First-principles data

Task: estimate the optB88-vdW//r²SCAN+rVV10 result for the reaction BCl3 → BCl2* + Cl* (opening one of the surface's Si-Si bonds) on Si(100) (2×1) reconstructed surface with every dimer atom capped by one Cl (1.18 nm² cell) (remark: r2SCAN+rVV10 missed its lab check on barriers).
Answer: activation barrier relative to the adsorbed state 2.77 eV and TS energy relative to separated reactants 2.43 eV